* rhombohedral AlGaAsSb (No. 160), neutral point defect Al$_{\mathrm{As}}$, 28-atom supercell: PBE calculated maximum gap around the Fermi energy 0.535 eV, calculated energy gap between occupied and unoccupied states 0.000 eV
* beta-Si3N4 (P63/m), neutral N vacancy (site 2 of 2), 28-atom cell: GFN1-xTB (tight binding) (remark: doubtful) calculated maximum gap around the Fermi energy 1.253 eV [measured: undoped Si3N4 (amorphous): band gap = 5.0 eV (stoichiometric)]
* monoclinic Ga$_{2}$BP$_{3}$ (No. 6), point defect Zn$_{\mathrm{Ga}}$ (site 4 of 4), 1/8 substitution: PW91 calculated maximum gap around the Fermi energy 0.604 eV, calculated energy gap between occupied and unoccupied states 0.000 eV
* Ga$_{2}$TeSe, 2D form: PBEsol calculated maximum gap around the Fermi energy 1.260 eV, calculated energy gap between occupied and unoccupied states 1.260 eV
* Cd2MgZnTe4 (I-4), Cu substituting for Cd (site 2 of 2), 1 in 8: HSE06 calculated maximum gap around the Fermi energy 1.492 eV, calculated energy gap between occupied and unoccupied states 0.240 eV, maximum atom-resolved spin moment 0.160 μB
* monoclinic SnGeSi$_{4}$N$_{8}$ (No. 6), neutral point defect Va$_{\mathrm{Si}}$ (site 3 of 4), 28-atom supercell: r2SCAN calculated maximum gap around the Fermi energy 0.624 eV, calculated energy gap between occupied and unoccupied states 0.624 eV
* monoclinic Al$_{2}$Ga$_{3}$P$_{3}$As$_{2}$ (No. 8), point defect In$_{\mathrm{Ga}}$ (next to 4 As), 1/9 substitution: HSE06@PBE calculated maximum gap around the Fermi energy 1.764 eV, calculated energy gap between occupied and unoccupied states 1.764 eV
* tetragonal Rb$_{2}$ClI (No. 123), point defect S$_{\mathrm{Cl}}$, 1/8 substitution: r2SCAN calculated maximum gap around the Fermi energy 3.201 eV, calculated energy gap between occupied and unoccupied states 1.054 eV
* Ba2AlTaO6 (P4/mmm), Cd substituting for Al, 1 in 4: r2SCAN+D3(BJ) (remark: doubtful: the run may have ended in a false, metastable or unconverged electronic or spin state) calculated maximum gap around the Fermi energy 1.761 eV, calculated energy gap between occupied and unoccupied states 0.000 eV
* monoclinic Zn$_{2}$CdMg$_{3}$O$_{6}$ (No. 6): PBE calculated maximum gap around the Fermi energy 1.208 eV, calculated energy gap between occupied and unoccupied states 1.208 eV
* hexagonal GaInSSe (No. 187), neutral point defect Va$_{\mathrm{Se}}$, 32-atom supercell: PBE+D3(BJ) calculated maximum gap around the Fermi energy 0.647 eV, calculated energy gap between occupied and unoccupied states 0.647 eV
* trigonal MgCdTe$_{2}$ (No. 156), biaxially strained by +1.6% in the (0001) plane: HSE06+D3(BJ) calculated maximum gap around the Fermi energy 2.145 eV, calculated energy gap between occupied and unoccupied states 2.145 eV